near-interface C dangling bond with three Si back-bonds at nitrided SiO2 on polar-face 4H-SiC, 0.9 Å into the 4H-SiC from interface 2, the C face, (000-1), of 4H-SiC against nitrided SiO2, total charge 0, reaction: C-H + H′2 → C-H′ + HH′ by HISS (remark: one path at one site in one model; the same calculation in HSE06 missed its lab check) → energy barrier from the initial state to the transition state 2.75 eV, barrier height for the reverse reaction 2.75 eV, energy of reaction (final minus initial state) 0.00 eV